First-principles data

compound	space group	functional	electron-phonon resistivity at 300 K [μΩ-cm]
Zr₆PdSb₂	P6̄2m	r2SCAN	49.4